| compound | case | functional | remark | result |
|---|---|---|---|---|
| Sb in place of one Si atom in the top plane of the Si-terminated IrSi(011) surface | axes b < a < c | r2SCAN+rVV10 on rescaled rev-vdW-DF2 geometries | the same calculation in rev-vdW-DF2 missed its lab check on pure metals; reference state: a whole plane shifted sideways, so it may depend on the slab's size | segregation energy relative to the equivalent site 4.5 Å below the surface (negative if this site is favored) -1.69 eV |
| hydrogenated amorphous silicon nitride (SiN:H) with 20% H (modelled as Si44N62H26) | reaction Si-N + NH3 → Si-NH2 + H-N of one molecule with one Si-N bond, at one 1.79 Å bond picked for a low transition state and for a low product, with the attacked Si bonded to 1 H and 3 N, and the leaving N to 1 H and 2 Si at angles of 109° and 136° to the bond | rev-vdW-DF2 on r2SCAN+rVV10 geometries | barely checked against measurements; the glass is a bond-switching model; probably about 0.2 eV too low, to judge by coupled cluster on molecules | activation energy E_a from the lowest-energy pre-reaction state at the bond 0.74 eV |
| surface reaction SiH2N(CH3)2(a) → SiHN(CH3)2(a) + H(a) on the Si termination of hexagonal MoSi2(10-11) | - | r2SCAN+rVV10//rev-vdW-DF2 | the same calculation in rev-vdW-DF2 missed its lab check; the surface itself rearranges | intrinsic activation energy of the surface step, from the adsorbed reactant 0.06 eV |
| α-quartz SiO2 | B–vacancy complex (B_Si–Vac_O), minimum-energy configuration at every charge state | DD-r2SCAN | the pair may not be bound; not checked against measurements | lowest principal elastic dipole moment at charge -1 and E_F = E_v (positive sign: defect expands the lattice) -13.8 eV; second-largest principal value of the elastic dipole tensor P_ij at q = -1 with the Fermi level at the valence band edge (positive sign for expansion) -2.8 eV; largest elastic dipole eigenvalue at charge -1, Fermi energy at the valence-band maximum (positive if the lattice expands) 0.6 eV |
| CH3CHCHC adsorbed on the Si-terminated HfSi(210) surface (b < c < a) | - | RPBE//rev-vdW-DF2 | the same calculation in rev-vdW-DF2 missed its lab check | formation energy referenced to gas-phase CH4 and H2 4.59 eV |
| formation of the Ni(NH2)⁺/NH2⁻ ion pair in electron collisions with free Ni(NH2)2 molecules | - | CCSD(T)//ωB97X-D3(BJ) | not checked against measurements | thermochemical onset at 0 K 10.28 eV |
| C-substituted Pca2₁ HfO2, 6.25% of cation sites | zero stress, one Hf30C2O64 special quasirandom structure (SQS) | DFT (r2SCAN) | not checked against measurements | a 5.242 Å; b-axis lattice constant 5.042 Å; c-axis lattice constant 5.059 Å |
| gas-phase dissociative ionization e⁻ + Rh(Me-amd)(C2H4)2 → Rh(Me-amd)(C2H4)⁺ + C2H4 + 2 e⁻ | Me-amd: N,N'-dimethylacetamidinato | ωB97M-V//ωB97X-D3(BJ) | not checked against measurements | thermochemical onset at 0 K 7.95 eV |